First-principles data

Crystal	Space group	Method	Remark	Specific surface energy [J/m²]
Rb$_{4}$Pd$_{2}$PoSe$_{2}$S(011) surface	#25	r²SCAN+rVV10	may be polar	0.3
AlHS(01$\bar{1}$5) surface	#160	r²SCAN+rVV10	may be polar	0.6